Simulation summary

Compound, Symmetry, Functional, Refractive index, Birefringence
TiRuTe, F-43m, "PBEsol, of the electrons alone", 4.365, 0.000
Cs3SrCl5, Cm, "PBEsol, of the electrons alone", 1.649, 0.023